| Formula | Case | Method | Remark | Total number of ruptured back bonds in the cell |
|---|---|---|---|---|
| Si(111)(2×2) + 10.4 Br/nm², adsorbed on the bare adatom–rest-atom surface | 1.53 nm² surface cell | r2SCAN+rVV10 | a rebuilt layer, which a real surface needn't reach | 10 |
| rearranged hexagonal La2O3(0001) surface, hydroxylated with OH groups, with 10.0 Br/nm² substituted one-for-one for OH | 1.20 nm² surface cell | r2SCAN+rVV10 | a rebuilt layer, which a real surface needn't reach | 5 |
| tetragonal SrTiO3(001) (SrO termination), clean at the outset, after O→F exchange of 2.5 O per nm² with 2 F per O removed | 1.21 nm² surface cell | r2SCAN+rVV10 | - | 0 |
| H-terminated 4H-SiC(0001) (one H per top Si) with 9.2 H per nm² replaced by I | 0.98 nm² surface cell | r2SCAN+rVV10 | a rebuilt layer, which a real surface needn't reach; on the hexagonally stacked one of this polytype's two terraces | 3 |